geikielite (magnesium titanate)
functional: r²SCAN, harmonic
top Γ-point phonon frequency ν_max with the long-range dipole-dipole (LO-TO) correction: 815 cm⁻¹